When As-site C adjacent to an Al monovacancy in AlAs (aluminum arsenide) is calculated with HSE06 (remark: C_As–v_Al can rearrange into a lower defect; shallow levels aren't counted), the min. stable charge state is -3 e.
When N on the B site adjacent to interstitial H in h-boron nitride is calculated with HSE06 (remark: some electrons of N_B–H_i(-3) may be the host's own; N_B–H_i(-3) may not be converged; shallow levels aren't counted), the min. stable charge state is -3 e.
We ran HSE06 on S on O's site next to interstitial O in monoclinic HfO2 (space group P21/c) (remark: shallow levels aren't counted) and found that its min. stable charge state is -2 e.
We ran HSE06 on Al-site C adjacent to an O interstitial in sapphire (alumina) (remark: C_Al–O_i(-7) is lower with its parts further apart; the host may rearrange around C_Al–O_i(-7); some electrons of C_Al–O_i(-7) may be the host's own; C_Al–O_i(-7) may not be converged; shallow levels aren't counted) and found that its min. stable charge state is -7 e.